Simulation summary

According to r2SCAN, Sr₂Ag₁₅Zn₂ [#166] has an average net Bader charge per Sr atom of 1.44 e, an average net Bader charge per Ag atom of -0.21 e and an average net Bader charge per Zn atom of 0.12 e.
According to r2SCAN, TiV3Al2 [P4/nmm] has an average net Bader charge per Ti atom of 0.84 e, an average net Bader charge per V atom of -0.01 e and an average net Bader charge per Al atom of -0.41 e.
At the r2SCAN level, Li₂Be₂O₃ [#15] shows an average net Bader charge per Li atom of 0.89 e, an average net Bader charge per Be atom of 1.75 e and an average net Bader charge per O atom of -1.76 e.
According to r2SCAN, SrInAlF₆ [#149] has an average net Bader charge per Sr atom of 1.73 e, an average net Bader charge per In atom of 0.97 e, an average net Bader charge per Al atom of 2.63 e and an average net Bader charge per F atom of -0.89 e.
At the r²SCAN+rVV10 level, SrSc₂Te₄ [#62] shows an average net Bader charge per Sr atom of 1.49 e, an average net Bader charge per Sc atom of 1.70 e and an average net Bader charge per Te atom of -1.22 e.
According to r2SCAN, Y₂Rh₃IrGa₄ [#115] has an average net Bader charge per Y atom of 1.83 e, an average net Bader charge per Rh atom of -1.13 e, an average net Bader charge per Ir atom of -1.31 e and an average net Bader charge per Ga atom of 0.26 e.
At the r²SCAN+rVV10 level, Y₅NiSb₂ [#62] shows an average net Bader charge per Y atom of 1.36 e, an average net Bader charge per Ni atom of -2.65 e and an average net Bader charge per Sb atom of -2.08 e.
At the r2SCAN level, CaIn₄Sn [#63] shows an average net Bader charge per Ca atom of 1.33 e, an average net Bader charge per In atom of -0.23 e and an average net Bader charge per Sn atom of -0.40 e.
According to r2SCAN, CaNi₁₂B₆ [#166] has an average net Bader charge per Ca atom of 1.46 e, an average net Bader charge per Ni atom of 0.01 e and an average net Bader charge per B atom of -0.27 e.
At the r²SCAN+U level, Mn2Sb2O7 [Fd-3m] shows an average net Bader charge per Mn atom of 1.56 e, an average net Bader charge per Sb atom of 3.15 e and an average net Bader charge per O atom of -1.35 e.
According to r²SCAN+rVV10, LiAg4Cl5 [P3m1] has an average net Bader charge per Li atom of 0.90 e, an average net Bader charge per Ag atom of 0.58 e and an average net Bader charge per Cl atom of -0.64 e.
At the r2SCAN level, Ca2ZnGe2O7 [P-421m] shows an average net Bader charge per Ca atom of 1.66 e, an average net Bader charge per Zn atom of 1.32 e, an average net Bader charge per Ge atom of 2.39 e and an average net Bader charge per O atom of -1.35 e.
At the r2SCAN level, Hf₂Rh₅Sb [#55] shows an average net Bader charge per Hf atom of 1.78 e, an average net Bader charge per Rh atom of -0.78 e and an average net Bader charge per Sb atom of 0.32 e.
According to r2SCAN, Mg₄Pd₄Si₃ [#15] has an average net Bader charge per Mg atom of 1.62 e, an average net Bader charge per Pd atom of -1.51 e and an average net Bader charge per Si atom of -0.14 e.
At the r2SCAN level, RbOsTeO₆ [#149] shows an average net Bader charge per Rb atom of 0.92 e, an average net Bader charge per Os atom of 2.36 e, an average net Bader charge per Te atom of 3.30 e and an average net Bader charge per O atom of -1.10 e.
At the r2SCAN level, La₂BC₂ [#12] shows an average net Bader charge per La atom of 1.57 e, an average net Bader charge per B atom of 1.50 e and an average net Bader charge per C atom of -2.32 e.
At the r²SCAN+rVV10 level, ordered Cs₀.₅Rb₀.₅Se [#189] shows an average net Bader charge per Cs atom of 0.76 e, an average net Bader charge per Rb atom of 0.80 e and an average net Bader charge per Se atom of -0.78 e.
At the r2SCAN level, Sr₂Pd₂Si [#15] shows an average net Bader charge per Sr atom of 1.32 e, an average net Bader charge per Pd atom of -1.14 e and an average net Bader charge per Si atom of -0.36 e.
According to r2SCAN, CaYAu2 [Amm2] has an average net Bader charge per Ca atom of 1.39 e, an average net Bader charge per Y atom of 1.72 e and an average net Bader charge per Au atom of -1.56 e.
According to r2SCAN, TiTaSi₂Sb₂ [#99] has an average net Bader charge per Ti atom of 1.26 e, an average net Bader charge per Ta atom of 1.00 e, an average net Bader charge per Si atom of -0.52 e and an average net Bader charge per Sb atom of -0.61 e.
At the r²SCAN+rVV10 level, ordered Cs₀.₅Rb₁.₅NpS₃ [#12] shows an average net Bader charge per Cs atom of 0.76 e, an average net Bader charge per Rb atom of 0.81 e, an average net Bader charge per Np atom of 2.05 e and an average net Bader charge per S atom of -1.21 e.
At the r²SCAN+rVV10 level, CaAg₂GeBr₆ [#15] shows an average net Bader charge per Ag atom of 0.49 e, an average net Bader charge per Ca atom of 1.56 e, an average net Bader charge per Ge atom of 1.01 e and an average net Bader charge per Br atom of -0.59 e.
At the r²SCAN+rVV10 level, KTl₂Sb [#63] shows an average net Bader charge per K atom of 0.77 e, an average net Bader charge per Tl atom of -0.01 e and an average net Bader charge per Sb atom of -0.74 e.
At the r2SCAN level, Ca₂MgAg [#38] shows an average net Bader charge per Ca atom of 1.27 e, an average net Bader charge per Mg atom of -0.32 e and an average net Bader charge per Ag atom of -2.23 e.